Compound	Case	Functional	Remark	Result
interstitial H near the Ge(001)/GeO2 interface	1.7 Å from interface 1 in a-GeO2, bonded to 1 O for q = +1 and to 1 H for q = -1	HSE06	one site in one model; one charge is only metastable; the H stays a proton, with its electrons on the stack's own atoms; this method missed its lab check	vertical transition level relative to the Ge valence band maximum, q = 0 → +1 0.23 eV; reorganization energy in the final charge state, q = 0 → +1 0.50 eV; mass-weighted atomic displacement on charge capture or emission, ΔQ (+1/0) 6.5 amu^½ Å
a Ge dangling bond (backed by three Ge) near the interface of Al2O3 on Ge(001)	0.5 Å into the Ge from interface 2, the lower (001) face of Ge against Al2O3	HSE06	one site in one model; one charge is only metastable; this method failed its lab check on Si and SiC	vertical transition level relative to the Ge valence band maximum, q = +1 → 0 -0.01 eV; reorganization energy in the final charge state, q = +1 → 0 0.31 eV; mass-weighted atomic displacement on charge capture or emission, ΔQ (+1/0) 4.2 amu^½ Å